Formula	Symmetry	Functional	Remark	ΔH_mix relative to Ba3GeO (I4/mcm) and Ba3SiO (I4/mcm) [meV atom⁻¹]
Ba6SiGeO2	I-42m	r2SCANh	doubtful: it includes the strain energy of another functional's geometry	-0.072